When SiTe (space group R3m) (temperature: 300) is calculated with r2SCAN+rVV10, the r2SCAN BTE 4ph share of heat-carrying phonon scattering at T = 300 K is 10.9 % and the κ-weighted median phonon MFP (r2SCAN, BTE, 300 K) is 25.2 nm.

When PdSm₂As₂ (space group P6₃/mmc) is calculated with r2SCAN meta-GGA, the E_f is -1.52 eV/atom.